Calculated properties

Crystal	Symmetry	Case	Functional	Remark	Result
gillespite-type CrSrSi₄O₁₀	-	-	PBEsol	-	shear modulus (Hill average) 37.01 GPa; Young's modulus (Hill average) 98.46 GPa; elastic constant C11 197.8 GPa; elastic constant C12 90.24 GPa; elastic constant C13 61.78 GPa; elastic constant C33 105.1 GPa
ordered K₀.₂₅Na₀.₇₅I	Cmmm	-	HSE06	-	calculated band gap 4.56 eV
CaZnCdWO6	R3	-	r2SCAN	-	formation energy -2.23 eV/atom
Au₂LaSi₂	P4/nmm	lattice fixed to that of UAu₂Si₂	HISS	-	density of states within about 0.2 eV of the Fermi level 0.213 states/eV per atom
CSe2	P42/mnm	at 3 GPa, started as P41212	rVV10	-	volume 24.4 Å³/atom
RhZrLiGe	F-43m	-	r2SCAN	-	lowest optical phonon at the zone centre (negative if imaginary) 173.2 cm⁻¹
ScGe₃O₆H₃	R3m	-	GLLB-SC	doubtful	hole mass (harmonic mean over directions) 5.195 m_e
ScAuTe₂	I-42d	-	WC	-	calculated band gap 0.94 eV
GaMnNb	I4mm	-	MACE-MPA-0 (machine-learned potential)	-	lowest optical phonon at the zone centre (negative if imaginary) 109.8 cm⁻¹
NbCdF₆	Fm-3m	-	MS1	-	formation energy -2.59 eV/atom
ZnMnLa₂As₂Se₂	P-4m2	-	HSE06	not the ground state	density of states within about 0.4 eV of the Fermi level 0.417 states/eV per atom; largest spin moment on one atom 4.031 μB
K2SrCd2Te4	C2/m	-2.4% biaxial strain in the (010) plane	PET-OMat-S (machine-learned potential)	-	energy relative to the unstrained cell 4.745 meV/atom; mean in-plane stress, positive in tension -0.866 GPa
CsPb2F5	I4/mmm	-	r2SCAN+rVV10	-	hole mass (harmonic mean over directions) 0.911 m_e; shear modulus (Hill average) 15.03 GPa; Young's modulus (Hill average) 39.97 GPa; elastic constant C11 104.6 GPa; elastic constant C12 47.34 GPa
InNiLa₂Mg	P4/mmm	+1.5% [110]/[001] shear strain	r2SCAN	-	mean distance to the nearest neighbour 2.785 Å; shortest distance from La to its first shell of neighbours 2.650 Å; longest distance from La to its first shell of neighbours 2.650 Å
cubic double perovskite TaBiBa₂O₆	-	-	r2SCAN	-	electron effective mass 0.77 m_e
MgHgTe2	Amm2	-	SevenNet-0 (machine-learned potential)	-	transverse speed of sound in a polycrystal 1.403 km/s; elastic Debye temperature 142.8 K
In₂B₂As₃Sb	Fmm2	pressurized to 2 GPa	PBEsol	doubtful: it relaxed to a cell whose proportions differ from the given one's by over 8%	volume 20.6 Å³/atom
PtAgIr6	P4/mmm	-	HSE12s	-	volume 14.4 Å³/atom
CTe₂	P4₂/mnm	-	r2SCAN+D4	-	formation energy 1.12 eV/atom
BiLaKCsTe₄	P2/m	-	PET-OMat-S+D3(BJ) (machine-learned potential)	-	shear modulus (Hill average) 14.39 GPa; Young's modulus (Hill average) 36.71 GPa; Poisson's ratio (Hill average) 0.276; longitudinal speed of sound in a polycrystal 2.933 km/s; transverse speed of sound in a polycrystal 1.632 km/s; elastic Debye temperature 158.8 K
Ag₂V₃TiZr₆	Cmmm	-	r2SCAN	doubtful	volume 19.8 Å³/atom
Sn₂FeBa₃O₉	P-3m1	-	MACE-MPA-0 (machine-learned potential)	-	volume 14.3 Å³/atom
CuS	P3m1	-	r2SCAN+SOC	-	density of states within about 0.4 eV of the Fermi level 0.782 states/eV per atom
Mn2Fe3Ni2	I4mm	-2% biaxial strain in the (110) plane	PBEsol	doubtful	lattice constant a 2.431 Å; lattice constant c 24.11 Å; density 9.208 g/cm³; mean distance to the nearest neighbour 2.398 Å; shortest distance from Ni to its first shell of neighbours 2.420 Å; longest distance from Ni to its first shell of neighbours 2.485 Å